Simulation summary

According to HSE, PdGe in P213 (at 15 GPa) has a DOS within ~0.2 eV of EF of 0.231 states/eV per atom.
According to GGA-PBEsol, ordered Rb0.5K0.5PbSb in P4mm has a DOS within ~0.2 eV of EF of 0.411 states/eV per atom.
At the BLYP level, MnPt5Fe2 in I4/mmm (remark: not the ground state) shows a DOS within ~0.2 eV of EF of 0.929 states/eV per atom, a spin polarization P close to the Fermi level of -24.65 % and a maximum site-projected spin moment of 3.590 Bohr magnetons.
According to r²SCAN, FeCr2S4 (iron chromium sulfide) in C2/m (-1.6% biaxial strain in the (001) plane) has a DOS within ~0.2 eV of EF of 0.550 states/eV per atom, a ΔE vs. the undeformed cell of 6.076 meV per atom and a direction-averaged in-plane stress σip (positive for tension) of -4.706 GPa.
According to HSE, BaPtZnIn in R3m (+1.5% uniaxial strain along [0001], other dimensions held) has a DOS within ~0.2 eV of EF of 0.444 states/eV per atom and an average Fermi velocity of 5.336 10⁵ m/s.
According to GGA-PBEsol, Pd3AgCu2 in P-3m1 has a DOS within ~0.2 eV of EF of 0.485 states/eV per atom, a Voigt–Reuss–Hill shear modulus of 61.16 GPa, a polycrystalline Young's modulus (Hill) of 164.4 GPa, a c11 of 277.8 GPa, a c12 of 129.2 GPa and a c13 of 120.0 GPa.
According to HSE, SrCo2Si2 in I4/mmm (on the lattice of SrCo2Ge2) has a DOS within ~0.2 eV of EF of 0.210 states/eV per atom.
At the r2SCAN+D3(BJ) level, NbWSSe3 in P3m1 (+1.6% biaxial strain in the (0001) plane) shows a DOS within ~0.2 eV of EF of 0.521 states/eV per atom, a ΔE vs. the undeformed cell of 7.517 meV per atom and a direction-averaged in-plane stress σip (positive for tension) of 3.561 GPa.
According to GGA-PBEsol, BaCo2Sb2 in I4/mmm (on the lattice of BaRh2Sb2) has a DOS within ~0.2 eV of EF of 0.776 states/eV per atom, a spin polarization P close to the Fermi level of 20.84 % and a maximum site-projected spin moment of 0.550 Bohr magnetons.
According to BEEF-vdW, MoTiSiGe3 in C2 (-2.25% biaxial strain in the (010) plane, other dimensions held) has a DOS within ~0.2 eV of EF of 0.442 states/eV per atom, a ΔE vs. the undeformed cell of 20.52 meV per atom and a direction-averaged in-plane stress σip (positive for tension) of -9.989 GPa.
At the r²SCAN level, YVOSe2 in C2/m (at 2.5 GPa) shows a DOS within ~0.2 eV of EF of 0.097 states/eV per atom, a spin polarization P close to the Fermi level of 79.59 % and a maximum site-projected spin moment of 1.921 Bohr magnetons.
According to GGA-PBEsol, ordered Ge0.75Si0.25C in Pm has a DOS within ~0.2 eV of EF of 0.204 states/eV per atom.
At the PBEsol+SOC level, RuAg4 in R-3m shows a DOS within ~0.2 eV of EF of 0.700 states/eV per atom, a maximum site-projected spin moment of 0.762 Bohr magnetons and a maximum absolute m_orb over all atomic sites of 0.003 Bohr magnetons.
At the GGA-PBEsol level, SrMgAl4 in P6/mmm (+1% uniaxial strain along [11-20]) shows a DOS within ~0.2 eV of EF of 0.515 states/eV per atom.
According to GGA-PBEsol, PdAl2 in P-62m has a DOS within ~0.2 eV of EF of 0.335 states/eV per atom and a ΔE relative to Fm-3m of 7.59 meV per atom.
At the GGA-PBEsol level, Ti5Ta in P-1 shows a DOS within ~0.2 eV of EF of 1.516 states/eV per atom, a Voigt–Reuss–Hill shear modulus of 38.44 GPa, a polycrystalline Young's modulus (Hill) of 104.6 GPa, a Poisson's ratio νH in the Hill approximation of 0.360, a polycrystalline longitudinal sound velocity of 5.037 km/s and a transverse wave speed cT in a polycrystalline solid of 2.355 km/s.